{"compound": "amorphous InGaZnO4", "system": "O atom (bonded to 2 In and 1 Ga; 3.59 Å from the defect) at interstitial H (charge -1; as a hydroxyl; nearest metals Zn at 2.3 Å, Zn at 2.5 Å, Ga at 2.6 Å, Zn at 2.6 Å and Ga at 2.7 Å)", "method": "r²SCAN", "remark": "such values missed their lab check; a learned potential made the glass; metals trap two of the electrons, and in HSE06 such forms are almost never as stable as charge +1", "quadrupole coupling C_Q of ¹⁷O [MHz]": 5.14, "field-gradient asymmetry η": 0.57}